DFT results

We ran DD-PBE0 on HSE06 geometries on the C-Be pair (C_B–Be_B) in h-BN (at the measured lattice, charge -1, spin 1/2, about Cs symmetry, nucleus: B with 3 N at 1.41 to 1.48 Å, 2.47 Å from the atom with the most spin) and found that its isotropic ¹¹B hyperfine coupling a is 5.64 MHz, its axial ¹¹B hyperfine coupling b (A∥ = a + 2b) is 5.48 MHz, its quadrupole coupling eQVzz/h of ¹¹B is 3.14 MHz and its net spin on the atom (in its Voronoi cell) is 0.082 electrons.